{"compound": "monoclinic ZrO2", "space_group": "P21/c", "system": "F on O's site next to interstitial F, in its lowest form at each charge", "method": "DD-r²SCAN", "remark": "the supercell may bias an open shell's anisotropy; not checked against measurements", "slope of the formation energy with tensile biaxial strain in the (001) plane (charge -1, Fermi level at the valence band top) [meV/%]": -22, "slope of the formation energy with tensile strain under uniaxial stress along [100] (charge -1, Fermi level at the valence band top) [meV/%]": 3}
{"compound": "layered hexagonal (held flat) AlN with Ca on 8.33% of the cation sites and Si on 8.33% of the cation sites", "system": "clamped to the wurtzite phase's (0001) plane at -1% biaxial strain, one quasi-random Al40Ca4Si4N48 cell", "method": "r²SCAN", "remark": "not checked against measurements", "energy relative to the wurtzite film [meV per formula unit]": 550.3}
{"compound": "P_S in free-standing puckered monolayer SnS", "method": "rev-vdW-DF2", "remark": "not checked against measurements", "formation energy when neutral (from black P and α-S) [eV]": 1.89}
{"compound": "adsorbed CH3CCH2 on Ni/Si-terminated NiSi(111)", "method": "rev-vdW-DF2", "net Bader charge on the adsorbate [e]": -1.74, "work function change on adsorption (one adsorbate per 1.16 nm²) [eV]": -0.35, "highest harmonic wavenumber of the adsorbate [cm-1]": 2982}
{"compound": "O-deficient, Mg-doped monoclinic ZrO2 (P21/c), 3.12% of cation sites holding Mg and 1.56% of O sites empty for charge neutrality", "system": "polar-phase (001) in-plane lattice, ε∥ = -3%, this phase in its lowest-energy epitaxial orientation, single quasirandom Zr31MgO63 supercell", "method": "r²SCAN+rVV10", "monoclinic angle [degrees]": 97.6, "volume per cation site [Å³]": 33.65, "mean in-plane stress (positive if tensile) [GPa]": -14.0}
{"compound": "Y atom dissolved interstitially in amorphous Si3N4", "system": "averaged over cells with only the lowest-energy site of each counted", "method": "HSE06 on r²SCAN geometries", "remark": "not checked against measurements; a learned potential made the glass; the guest binds to a flaw of the glass in some cells", "transition level above valence band (+3/+1) [eV]": 1.50}
{"compound": "Cu(111) surface carrying 6.1 adsorbed bromine atoms per nm², with no termination before adsorption", "system": "removal of one surface atom as Cu(g), 0.66 nm^2 surface supercell", "method": "rev-vdW-DF2//r²SCAN+rVV10", "remark": "not checked against measurements; an upper bound", "removal energy (at the easiest site found, with any ligands taken from the surface) [eV]": 4.02}
{"compound": "amorphous GaZnO_x (Ga/Zn = 5/1)", "system": "O atom (bonded to 3 Ga at 1.86 to 1.92 Å) (the 3rd highest in coupling of 3 such), melt-quench model no. 2, without defects", "method": "r²SCAN", "remark": "such values missed their lab check; a learned potential made the glass", "quadrupole coupling C_Q of ¹⁷O [MHz]": 5.02, "field-gradient asymmetry η": 0.65}
{"compound": "the gas-phase dissociative electron attachment e⁻ + CuCl(NCMe) → Cu(NCMe)⁻ (as loosely held pieces) + Cl", "system": "NCMe: acetonitrile", "method": "ωB97M-V//ωB97X-D3(BJ)", "remark": "not checked against measurements", "thermochemical threshold energy at 0 K [eV]": 3.93}
{"compound": "the gas-phase dissociative ionization e⁻ + SnH3(SiMe3) → SnH3⁺ + SiMe3 + 2 e⁻", "method": "ωB97M-V//ωB97X-D3(BJ)", "remark": "not checked against measurements", "thermochemical threshold energy at 0 K [eV]": 10.55}
{"compound": "unsupported 6-cation-layer Hf0.5Zr0.5O2 (-111) slab cleaved from the monoclinic P21/c phase", "system": "Hf and Zr in alternate planes, bare, doped with 1 Ti for Hf per 44 Å² cell, dopants in the middle layers", "method": "r²SCAN on r²SCAN+rVV10 geometries", "remark": "not checked against measurements", "solution energy (taking up rutile TiO2 and giving off monoclinic HfO2) [eV per Ti]": 0.339, "magnitude of the change on doping in the vacuum-level step [eV]": 0.10}
{"compound": "extra Ca atom in organosilicate glass (SiCOH) with CH2 as a quarter of its bridges", "system": "defect charge 0, energetically preferred site of each cell, arithmetic mean over cells", "method": "DD-PBE0 on r²SCAN geometries", "remark": "not checked against measurements; the glass is a bond-switching model", "solution energy (against a free Ca atom) [eV]": -1.44}
{"compound": "GaN", "system": "point defect V_{Ga}, spin magnetic moments of 3 and 2 μB in charge states 0 and -1, respectively", "method": "r²SCAN", "remark": "the spin is unsure; such values missed their lab check", "relaxation energy (charge 0, from the geometry of charge -1) [eV]": 0.37, "Huang Rhys factor (charge 0, from the geometry of charge -1)": 9.2, "effective phonon energy (charge 0, along the 0/-1 configuration coordinate) [meV]": 30, "relaxation energy (charge -1, from the geometry of charge 0) [eV]": 0.36, "Huang Rhys factor (charge -1, from the geometry of charge 0)": 7.9, "effective phonon energy (charge -1, along the 0/-1 configuration coordinate) [meV]": 34}
{"compound": "gaseous Co(acac)2", "system": "acac: acetylacetonate", "method": "PBE0-D3(BJ)", "dipole moment [D]": 0.01, "HOMO energy [eV]": -6.49, "calculated HOMO-LUMO gap [eV]": 5.32, "zero-point energy [kJ/mol]": 593.3, "standard entropy at 298 K [J/(mol K)]": 562}
{"compound": "dissociation of adsorbed SiHI2 into adsorbed SiI2 and an adsorbed H atom on Si-terminated PtSi(011) (axes b < a < c)", "method": "harmonic transition-state theory on optB88-vdW//rev-vdW-DF2", "remark": "the same calculation in rev-vdW-DF2 missed its lab check on barriers", "log10 of the forward rate constant in s⁻¹ (200 °C)": 8.2, "log10 of the forward rate constant in s⁻¹ (300 °C)": 9.1, "log10 of the forward rate constant in s⁻¹ (400 °C)": 9.7, "log10 of the backward rate constant in s⁻¹ (300 °C, per site at unit coverages)": 5.8}
{"compound": "a-In-Ga-O (In:Ga = 1:5) containing an H_i defect", "method": "HISS + transition-state theory with r²SCAN prefactors", "remark": "a learned potential made the glass; the activation energy is too high, to judge by measurements", "standard deviation over samples of the activation energy of the defect's diffusivity (charge +1, 100 to 400 °C) [eV]": 0.18}
{"compound": "sinoite (Si2ON2)", "system": "point defect Au_{Si}", "method": "G0W0 from r²SCAN + r²SCAN relaxation energies", "remark": "spin-orbit coupling matters here, and is left out; less sure for a partly filled d or f shell; an unsure finite-size correction; the host's gap may be too narrow; not converged with the cell's size; not checked against measurements", "transition level above valence band (-2/-3) [eV]": 4.74, "transition level above valence band (-3/-5) [eV]": 6.84}
{"compound": "elementary step cyclo[C(CHC)CH(O)CHCHCHCH]* → cyclo[C(CHC)CH(O)CCHCHCH]* + H* on the Ru(10-15) surface", "method": "r²SCAN+rVV10//rev-vdW-DF2", "remark": "not checked against measurements", "reaction energy (each species adsorbed separately) [eV]": 0.38}
{"compound": "gas-phase reaction AlEt → Al + Et", "method": "ωB97M(2)//PBE0-D3(BJ)", "remark": "not checked against measurements", "bond dissociation enthalpy at 298 K [kJ/mol]": 276.8}
{"compound": "gaseous SnCpMe3", "system": "name: (cyclopentadienyl)trimethyltin", "method": "binary-encounter-Bethe (BEB) theory on Hartree-Fock orbitals with an ωB97M-V threshold", "remark": "not checked against measurements", "electron-impact ionization rate coefficient (Maxwellian electrons, kT = 2 eV) [m³/s]": 9.6e-16, "electron-impact ionization rate coefficient (Maxwellian electrons, kT = 3 eV) [m³/s]": 6.3e-15, "electron-impact ionization rate coefficient (Maxwellian electrons, kT = 5 eV) [m³/s]": 3.6e-14, "electron-impact ionization rate coefficient (Maxwellian electrons, kT = 10 eV) [m³/s]": 1.7e-13}
{"compound": "cubic GaP", "space_group": "F-43m", "system": "Zr_Ga at the (110) APB, slid along the fault plane from the ideal geometry, net charge +1, vs. the equivalent bulk site", "method": "HSE06 on r²SCAN geometries (VASP)", "remark": "not checked against measurements; the reference site may not be converged", "site energy (0.9 Å from the fault's middle, beside 3 P and 1 Ga) [eV]": 0.583, "site energy (2.9 Å from the fault's middle, beside 4 P) [eV]": -0.127}
{"compound": "bare Mo(110)", "system": "reaction Ru(EtCp)2 → Ru(EtCp)* + EtCp* (Ru(EtCp)2 = bis(ethylcyclopentadienyl)ruthenium) at a full inhibitor layer of butanethiol (bound by BuSH → C4H9S* + ½ H2; 5.9 per nm²), 1.54 nm² cell, gas at 10 Pa", "method": "transition-state theory on optB88-vdW//r²SCAN+rVV10", "remark": "not checked against measurements; from a constrained structure, not a true saddle; the final products' energy is unknown; the inhibitors move aside, over an unknown barrier; with estimated vibrations", "log10 of the net rate per site in s⁻¹, ignoring competing reactions (150 °C)": -94.7, "log10 of the net rate per site in s⁻¹, ignoring competing reactions (250 °C)": -76.9, "log10 of the net rate per site in s⁻¹, ignoring competing reactions (350 °C)": -64.8}
{"compound": "TiN(100) (bare) versus OH-terminated a-SiO2 at 4.1 per nm²", "system": "initial uptake of ZrCl4 with no inhibitor, partial pressure of the precursor: 10 Pa", "method": "transition-state theory on r²SCAN+rVV10 (no better than guessing on published processes)", "remark": "this method missed its lab check on sticking probabilities; first steps on ideal surfaces, not a film's selectivity; one patch of a glass that a learned potential made; the slab has a lower form; this approach missed its lab check on selectivity; uptake on TiN(100) may be too high", "log10 of the uptake rate on TiN(100) over that on SiO2 (150 °C)": 0.0, "log10 of the uptake rate on TiN(100) over that on SiO2 (250 °C)": 0.0, "log10 of the uptake rate on TiN(100) over that on SiO2 (350 °C)": 0.1}
{"compound": "La,Ta co-doped antipolar orthorhombic Pbca ZrO2 with 12.5% La and 12.5% Ta on the cation sites", "system": "0 GPa, Zr24La4Ta4O64 quasirandom supercell, single configuration", "method": "DFT-LDA", "remark": "not checked against measurements; the polar phase is strongly distorted", "energy relative to the polar Pca21 phase [meV per formula unit]": -3.2}